Tl-substituted 3C-SiC (F-43m, 1.56% of the C sublattice, dopant concentration 7.6×10²⁰ cm⁻³), periodic array of neutral dopants, at the undoped r2SCAN lattice, no spin-orbit coupling by LAK on r²SCAN geometries (remark: not checked against measurements) → calculated centroid of the minority-spin Tl p-derived in-gap level, measured from the valence band maximum 1.89 eV, calculated E − EV at the bottom of the minority-spin Tl p gap level 1.54 eV, calculated top of the minority-spin Tl p level in the gap above the valence band edge 2.19 eV, fractional occupation of the minority-spin Tl p level within the gap 66 %, Tl site projection of the spin-minority Tl p-derived gap state 31 %